Simulation summary

With r2SCAN, we obtain for monoclinic Cd2MgWO6 (space group P2_1/c) an electron effective mass m* of 0.85 mₑ.

Calculations on tetragonal SnH8 (space group I-4m2) (at 1 GPa) with rev-vdW-DF2 yield an electron effective mass m* of 0.52 mₑ.

Calculations on monoclinic Sr4Bi3SbO14 (space group C2/m) with PBEsol yield an electron effective mass m* of 0.27 mₑ.

Calculations on tetragonal SbOBr (space group P4/nmm) (+3% biaxial strain in the (001) plane) with r2SCAN+rVV10 yield an electron effective mass m* of 0.35 mₑ.

With LAK, we obtain for K2Au2HfTe4 (space group C222) (remark: doubtful) an electron effective mass m* of 0.37 mₑ.

Calculations on C14H6Br2O2 (space group P-1) (at 6 GPa) with r2SCAN+D3(BJ) (remark: doubtful) yield an electron effective mass m* of 1.75 mₑ.

Calculations on orthorhombic Al4CO4 (space group Cmc2_1) (+1% uniaxial strain along [001]) with LDA yield an electron effective mass m* of 0.40 mₑ.

With HSE06, we obtain for beta-Li3N an electron effective mass m* of 0.35 mₑ.